Computed values

| formula | space group | method | remark | electron effective mass [m0] |
|---|---|---|---|---|
| Ba2H2Se | No. 164 | PBEsol | - | 0.63 |
| AsInO4 | No. 63 | MS-PBEl | - | 0.29 |
| BaCdPH | P63mc | mBJ | - | 0.43 |
| Ca2Pb3O8 | C2/m | PBEsol | - | 0.34 |
| AuMgRbTe2 | No. 67 | SOGGA | doubtful | 0.42 |
| BaCa3O4 | No. 123 | LDA | doubtful | 0.52 |
| AlAs5Ga2In2 | No. 119 | PBEsol | doubtful: the gap is so narrow that the bands may be inverted | 0.02 |
| B2NP | No. 26 | PBEsol | - | 0.37 |
| MgNOY | No. 123 | r2SCAN | - | 0.30 |
| I6InPbSc | No. 149 | LDA | - | 1.98 |
| NaMg3ZnPAs2 | Pmm2 | LAK | - | 0.40 |
| Cs2LiAlH6 | P-3m1 | TASK | - | 0.48 |
| Br4Cl2Cs5Rb | No. 12 | HSE12 | - | 0.39 |
| BiInS6Sb2 | No. 160 | rVV10 | - | 0.21 |
| S2SeSn2TeZn2 | No. 6 | LDA | - | 0.18 |
| CsF5K2Rb2 | No. 12 | PBEsol+D3(BJ) | - | 0.46 |